r2SCAN+rVV10 predicts that an N atom (bonded to 2 H and C, and to Zr of the surface; donating an H bond to O) of intact adsorbed BuNH2 on hydroxylated (-111) face of monoclinic-phase ZrO2 bearing 4.5 bridging OH groups per square nanometer (coverage 0.75 × 10¹⁴ cm⁻²) (remark: a bond of the surface opens) has a length of the shortest nitrogen–hydrogen bond of 1.02 Å, a N-H bond length (max) of 1.03 Å, a length of the N–C bond of 1.48 Å, a r(N_ads–Zr_surf) of 2.40 Å, a H···acceptor distance of the hydrogen bond donated to O of 1.89 Å and a height h above the top non-H atom of the adsorbate-free slab of 1.0 Å.